Simulation summary

- GeSiTaTi (Pmm2, no. 25), uniaxial strain ∥ [010]: +1%: r2SCAN meta-GGA atomic volume 15.9 A^3/atom
- zinc-blende GaP: PBE0@PBE calculated minimum direct energy gap 3.456 eV; vs expt.: smallest direct gap = 2.78 eV (zincblende, 300 K, at zone centre)
- Bi3Hg (I4/mmm, no. 139): WC (remark: doubtful) N(E) within ~0.2 eV of EF 0.537 states/eV per atom
- AlAsInP (P3m1, no. 156), under biaxial strain of -1.6% in the (0001) plane: GFN1-xTB (tight binding) (remark: without LO-TO splitting) top zone-centre optical mode 414 cm^-1
- Ca3Cl2Cu2O4 (I4/mmm, no. 139), uniaxial strain ∥ [001]: -2.4%: DFT (PBE) atomic volume 14.7 A^3/atom
- Cr4GaAlC2 (P-6m2): optB88-vdW (remark: doubtful: it includes the strain energy of another functional's geometry) formation enthalpy -0.19 eV/atom
- As2Nb3Sb2Ta (Pmm2, no. 25): DFT (PBEsol) atomic volume 19.0 A^3/atom
- ordered InP0.5Sb0.5 (R3m, no. 160): DFT (PBE) (remark: doubtful) N(E) within ~0.2 eV of EF 0.059 states/eV per atom